r2SCAN+U predicts that MoF3 (molybdenum trifluoride) (R-3c, no. 167) (T = 300 K) has a lattice thermal conductivity of 9.2 W/(m K), an isotopically pure lattice thermal conductivity of 9.3 W/(m K), a lattice thermal conductivity in 100 nm grains of 6.9 W/(m K), a lattice thermal diffusivity of 3.8 mm²/s, an isochoric heat capacity of 2.43 MJ/(m³ K) and a heat capacity weighted anharmonic linewidth percent of frequency of 2.4.
r2SCAN predicts that ordered CdGeAs0.5P1.5 (C2, no. 5) (T = 300 K) has a lattice thermal conductivity of 11 W/(m K), an isotopically pure lattice thermal conductivity of 11 W/(m K), a lattice thermal conductivity in 100 nm grains of 3.6 W/(m K), a lattice thermal diffusivity of 6.5 mm²/s, an isochoric heat capacity of 1.62 MJ/(m³ K) and a heat capacity weighted anharmonic linewidth percent of frequency of 0.84.
r2SCAN+rVV10 predicts that As4Ba2Ga2Mg (C2/m, no. 12) (T = 300 K) has a lattice thermal conductivity of 1.3 W/(m K), an isotopically pure lattice thermal conductivity of 1.3 W/(m K), a lattice thermal conductivity in 100 nm grains of 1.0 W/(m K), a lattice thermal diffusivity of 0.83 mm²/s, an isochoric heat capacity of 1.56 MJ/(m³ K) and a heat capacity weighted anharmonic linewidth percent of frequency of 4.9.
r2SCAN+rVV10 gives Ba8Sb6Sr (R-3, no. 148) (T = 300 K) a lattice thermal conductivity (a) of 1.0 W/(m K), a lattice thermal conductivity (b) of 1.0 W/(m K) and a lattice thermal conductivity (c) of 0.92 W/(m K).